Computed values

According to DFT (LDA), a freestanding sheet of HfSn₂S₃Se₃ (space group R3) (layer count 2) (remark: doubtful) has an E_vac − E_CBM of 5.88 eV.
At the DFT (r2SCAN) level, the (110) Sr₂GeN₂ surface (space group Cmce) (d_slab = 7.3 Å) shows an E_vac − E_CBM of 1.89 eV.